DFT results

1. Ba₈Pd₅Au in I-4, #82: r2SCAN resistivity times mean free path along worst axis 39.4 ×10⁻¹⁶ Ω m²
2. MgIrAl₂ in Cmcm, #63: r2SCAN states at the Fermi level 0.36 per eV per atom
3. Pd₄Pt₅Cu₂ in C2/m, #12: r2SCAN states at Fermi level with spin-orbit coupling 1.14 per eV per atom
4. Sr₄Pt₉Al₂₄ in P-1, #2: r2SCAN nearest neighbours (Pt–Al) 2.52 Å, nearest neighbours (Sr–Al) 3.13 Å
5. Tl₂CuCdBr₆ in I4/m, #87: r2SCAN+rVV10 nearest neighbours (Cu–Br) 2.43 Å, nearest neighbours (Cd–Br) 2.67 Å, nearest neighbours (Tl–Br) 3.40 Å
6. Bi₂MnSe₄ in Fd-3m, #227: r2SCAN+rVV10 sizes of spin moments (with spin-orbit coupling, Mn) 4.24 μB
7. Nb₂Co₂Pt in P4/mbm, #127: r2SCAN resistivity times mean free path along worst axis 28.1 ×10⁻¹⁶ Ω m²
8. Bi₂GeO₅ in Pnma, #62: r2SCAN mean Bader charge (Bi) 1.99 e, mean Bader charge (Ge) 2.46 e, mean Bader charge (O) -1.29 e
9. LaZrAl₄ in F-43m, #216: r2SCAN reflectance (450 nm) 62 %, reflectance (550 nm) 58 %, reflectance (633 nm) 60 %, reflectance (650 nm) 59 %
10. NiSbAs in Pmn2₁, #31: r2SCAN absorption of a small sphere in water (400 to 700 nm) 9.9 μm²/μm³, absorption of a small sphere in water (700 to 1350 nm) 3.8 μm²/μm³
11. Cs₆OS₂ in P2₁/c, #14: r2SCAN+rVV10 energy above hull 6 meV/atom, cohesive energy 2.76 eV/atom, density 4.47 g/cm³
12. Zn₃P₂ in Ia-3, #206: r2SCAN mean electron effective mass 0.29 m_e